First-principles data

| Formula | Theory | Remark | Electron barrier height [eV] | Hole barrier height [eV] |
|---|---|---|---|---|
| Ta2Si/BAs(110) interface | r2SCAN with HSE06 band edges | this method failed its lab check | 1.57 | 0.19 |